We ran r2SCAN+rVV10 on MeSO3H adsorbed on bare θ-TaN(0001), ending in Ta (non-dissociative adsorption, θ = 1.12 nm⁻²) (remark: the surface is metastable, as it has a lower form; at best metastable, as a reacted form is lower in r2SCAN+rVV10) and found that its shortest adsorbate–surface O–Ta distance is 2.11 angstrom, its largest adsorption-induced change in O-H bond length is 0.121 angstrom, its largest adsorption-induced change in S-O bond length is -0.074 angstrom and its largest adsorption-induced change in S-C bond length is -0.011 angstrom.